Compound & Method & Remark & Reaction energy (each species adsorbed separately) [eV] \\
\hline
RuH(PF$_2$)(PF$_3$)$_2$* → RuH(PF$_3$)$_2$* + PF$_2$* on Ru(0001) & rev-vdW-DF2 & this method puts whole depositions too far uphill; a bond is so stretched that an adsorbate may be little more than its pieces; a ligand is bound by another atom than usual & 0.38 \\